Formula & Symmetry & System & Method & Remark & Result \\
\hline
a-Ga-Zn-O (cation ratio Ga:Zn = 5:1) & - & O atom (of a hydroxyl; neighbours Ga at 1.92 Å (which has 4 O), Ga at 1.95 Å (5 O); H at 0.993 Å; 0.99 Å from the defect) at interstitial H (charge +1; as a hydroxyl; nearest metals Ga at 2.3 Å, Ga at 2.4 Å, Ga at 2.7 Å, Ga at 2.9 Å and Ga at 3.0 Å) & LAK on r²SCAN geometries & such values missed their lab check; a learned potential made the glass & ¹⁷O quadrupole coupling constant (C_Q) 5.83 MHz; asymmetry parameter η of the electric field gradient tensor 0.52 \\
interstitial C near the interface of nitrided SiO2 on the polar faces of 4H-SiC & - & 0.6 Å into the amorphous SiO2 from interface 2, the C face, (000-1), of 4H-SiC against nitrided SiO2, bonded to 1 C + 3 Si at charge +2, bonded to 1 C + 2 Si at charge -4 & HSE06 & one site in one model; includes a wider rearrangement of the stack; its rebonding leaves an atom further out short of a bond; the defect moves or rebonds away from this site; this method missed its lab check & effective Hubbard correlation energy U of the defect at charge -1 0.68 eV \\
gaseous BH2(OH2) & - & name: aquadihydridoboron & B2GP-PLYP-D3(BJ)//ωB97X-D3(BJ) & not checked against measurements; the neutral has a lower form; this method's vertical and adiabatic electronic energies are in an impossible order, so at least one is poor & adiabatic electron affinity (anion is a weakly bound complex of fragments) 3.55 eV \\
AlAs & F-43m & in biaxial tension in (111), equal strains in the plane, free along its normal & r²SCAN & on a coarse k-mesh that may miss the band edges & E$_g$ at the highest stress reached with r2SCAN 0.39 eV \\
gaseous InMe2(tBu) & - & name: (tert-butyl)dimethylindium & binary-encounter-Bethe (BEB) theory on G0W0 levels//ωB97X-D3(BJ) & not checked against measurements & rate coefficient for ionization by electron impact (Maxwell–Boltzmann distribution, k_BT_e = 2 eV) 7.7e-16 m³/s; rate coefficient for ionization by electron impact (Maxwell–Boltzmann distribution, k_BT_e = 3 eV) 5.5e-15 m³/s; rate coefficient for ionization by electron impact (Maxwell–Boltzmann distribution, k_BT_e = 5 eV) 3.4e-14 m³/s; rate coefficient for ionization by electron impact (Maxwell–Boltzmann distribution, k_BT_e = 10 eV) 1.7e-13 m³/s \\
Si(111) with each top Si singly capped by OH, 7.8 OH per nm² of which are replaced by F & - & removal of one surface atom as SiF4(g), 1.15 nm² cell & RPBE//r²SCAN+rVV10 & not checked against measurements; an upper bound & minimum removal energy over the sites sampled, any ligands coming from the surface 3.88 eV \\
silver-doped Hf$_{0.5}$Zr$_{0.5}$O$_2$ in the polar Pca2_1 phase, Ag on 6.25% of cation sites with compensating V_O on 4.69% of O sites & - & stress-free, one quasi-random Hf15Zr15Ag2O61 cell, uniform polarization reversal through the tetragonal structure & HSE06 on r²SCAN+rVV10 geometries & not checked against measurements; the path passes a structure below both polar states; the tetragonal structure is distorted & energy barrier to polarisation reversal, ΔE$_b$ 12.7 meV per formula unit \\
Ca-Hf co-doped h-BN-like AlN (8.33% Ca, 8.33% Hf of cation sites), constrained to be planar & - & clamped to the wurtzite phase's (0001) plane at -1% biaxial strain, one quasi-random Al40Ca4Hf4N48 cell & r²SCAN+rVV10 & - & ECN(N) 3.2; mean N bond length 1.835 Å \\
Pt & Fm-3m & in tension along [111], other stresses relaxed & r²SCAN & not checked against measurements; a lower, probably false magnetic state was set aside; sensitive to the electronic smearing; in r2SCAN an instability sets in before the peak & nominal tensile strain at the stress maximum 25 % \\
the reaction Ru(chd)(CO)2* → Ru(CO)2* + chd* on Al/Ru-terminated RuAl(110) & - & chd: 1,3-cyclohexadiene & harmonic transition-state theory on optB88-vdW//rev-vdW-DF2 & the same calculation in rev-vdW-DF2 missed its lab check on barriers; DFT didn't follow the whole path & lg(k$_{fwd}$/s⁻¹) at 200 °C 1.8; lg(k$_{fwd}$/s⁻¹) at 300 °C 3.8; lg(k$_{fwd}$/s⁻¹) at 400 °C 5.3; log10 of the backward rate constant in site⁻¹ s⁻¹ at 300 °C and unit coverages 5.9 \\
amorphous indium gallium zinc oxide with an atomic ratio of In:Ga:Zn = 2:3:1 & - & O atom (bonded to 2 In and 1 Ga; 3.47 Å from the defect) at interstitial H (charge +1; as a hydroxyl; nearest metals Ga at 2.4 Å, In at 2.5 Å, Ga at 2.5 Å, Ga at 2.8 Å and Ga at 3.0 Å) & HSE06 on r²SCAN geometries & such values missed their lab check; a learned potential made the glass; includes a lasting rearrangement of the glass & ¹⁷O quadrupole coupling constant (C_Q) 2.64 MHz \\
Cu & Fm-3m & (111) cleavage through a layer of substitutional Ag on Cu sites, 18.09 Ag per nm² or 1 per primitive cell of the plane, neutral cell, cut between atomic planes 2.06 Å apart, with Ag on the relaxed surface after cleaving & r²SCAN & - & electron work function (of the face with Ag) 4.72 eV \\
γ-InSe (R3m) with P on 3.12% of the Se sites (5.3×10²⁰ cm⁻³) & - & bulk layered crystal, periodic array of neutral dopants, site beside 3 In (in its layer's lower half, along z), at the undoped r2SCAN+rVV10 lattice, site symmetry 3m, no spin-orbit coupling & LAK on r²SCAN+rVV10 geometries & not checked against measurements; another form is close in energy, and other methods may prefer it & valence band maximum relative to the Fermi level 0.274 eV; E$_{CBM}$ − E$_F$ 1.345 eV \\
antiferrodistortive SrTiO$_3$ & - & Mn substitutional on Ti, charge -1, spin 2, about C1 symmetry, nucleus: O with 1 Mn at 1.92 Å, 1 Ti at 1.96 Å and 4 Sr at 2.70 to 2.79 Å, 1.92 Å from the atom with the most spin & r²SCAN on HSE06 geometries & some of the distortion may be the host's own; in a test radical the isotropic part was over 25% off the all-electron value & a$_{iso}$(¹⁷O) -1.28 MHz; axial component of the ¹⁷O hyperfine tensor, (A∥ − A$_{iso}$)/2 1.75 MHz \\
Hf at an Ru site in a-Ru$_{50}$Zr$_{50}$ & - & mean over sites & RPBE on r²SCAN geometries & the same calculation in r2SCAN missed its lab check; a learned potential made the glass; some hops differ from the host atom's; only 2 sites gave a value; sites were chosen for an easy hop of the host's atom & activation energy offset from ruthenium self-diffusion by vacancy hopping (migration energy difference minus vacancy binding energy) 0.09 eV \\
intermediate in the gas-phase ligand-exchange reaction ScBr$_3$ + BCl$_3$ → ScBr$_2$Cl + BBrCl$_2$ & - & singlet, with both the old and the new bonds & ωB97X-D3(BJ) & - & Sc-Br bond length (bond that breaks during the reaction) 2.62 Å; Mayer bond order (MBO) of the Sc–Br bond cleaved during the reaction 0.57; B-Cl bond length (bond that breaks during the reaction) 1.87 Å; Mayer bond order (MBO) of the B–Cl bond cleaved during the reaction 0.97; Sc–Cl separation for the bond created by the reaction 2.63 Å; Mayer bond index of the Sc-Cl bond that the reaction creates 0.42 \\